First-principles data

rev-vdW-DF2 run on α-cristobalite SiO2(101) with 4.9 single silanols per nm², band of the bend of OH bonded to Hf (the higher in wavenumber of 2 such; one mode per cell) at the reacting site before the step O-HfCl(OH)2* + H2O → O-Hf(OH)3* + HCl (earlier: HfCl4 binds at O-H and loses Cl as HCl, then H2O replaces the grafted group's Cl with OH, releasing HCl (twice)), 1.6 nm² cell (remark: such values missed their lab check in r2SCAN+rVV10; less sure, as it couples to atoms that were held) finished: harmonic frequency ω = 717 cm⁻¹